Simulation summary

According to r²SCAN+SOC, a (100) slab of Ca1 P1 Pt3 in I4mm, #107 (6.0 Å thick film) (remark: doubtful) has a density of states within about 0.2 eV of the Fermi level of 0.411 states/eV per atom.
According to DFT-LDA, the (100) surface of HfNbAu in P4/nmm (8.5 Å film) (remark: doubtful: the average over energy may be far from the value at the Fermi level itself, and can even change the other way) has a density of states within about 0.2 eV of the Fermi level of 0.844 states/eV per atom.
According to HSE, a (0001) slab of La1 Mg3 in P6$_3$/mmc, #194 (7.9 Å thick film) (remark: doubtful) has a density of states within about 0.2 eV of the Fermi level of 0.628 states/eV per atom.
At the PBEsol+SOC level, Mg3 Mn1 O4 in I4/mmm, #139 (remark: not the ground state) shows a density of states within about 0.2 eV of the Fermi level of 0.074 states/eV per atom, a largest spin moment on one atom of 4.383 μB and a largest orbital moment on one atom, in size of 0.002 μB.
At the r²SCAN level, Ag2 La2 O5 in C2/m, #12 shows a density of states within about 0.2 eV of the Fermi level of 0.265 states/eV per atom.
At the HSE level, Ag4 Al3 Cu1 in P2/m, #10 shows a density of states within about 0.2 eV of the Fermi level of 0.230 states/eV per atom.
At the GGA-PBEsol level, Al1 Nb5 W4 in P4/mmm, #123 shows a density of states within about 0.2 eV of the Fermi level of 0.475 states/eV per atom, a shear modulus (Hill average) of 86.63 GPa, a Young's modulus (Hill average) of 230.1 GPa, an elastic constant C11 of 362.7 GPa, an elastic constant C12 of 164.1 GPa and an elastic constant C13 of 153.5 GPa.
At the r²SCAN level, a (001) slab of Ag2 Ir1 Zn8 in Immm, #71 (11.3 Å thick film) (remark: doubtful) shows a density of states within about 0.2 eV of the Fermi level of 0.316 states/eV per atom.
At the r²SCAN level, Co1 Ge2 Ir1 in Fm$\bar{3}$m, #225 shows a density of states within about 0.2 eV of the Fermi level of 0.287 states/eV per atom, a mean Fermi velocity of 8.158 10⁵ m/s, a spin polarisation near the Fermi level of 32.25 % and a largest spin moment on one atom of 1.542 μB.
According to DFT-LDA, a (11$\bar{2}$0) slab of As1 Ca1 Pt1 in P$\bar{6}$m2, #187 (4.2 Å thick film) has a density of states within about 0.2 eV of the Fermi level of 0.513 states/eV per atom.
At the GGA-PBEsol level, a (100) slab of Ga1 Nb6 Pt1 in I4/mmm, #139 (11.9 Å thick film) shows a density of states within about 0.2 eV of the Fermi level of 1.028 states/eV per atom.
According to HSE, a (001) film of ZrNb2Mo2 (about 9 Å thick (on the ordered crystal's own axes)) has a density of states within about 0.2 eV of the Fermi level of 0.903 states/eV per atom.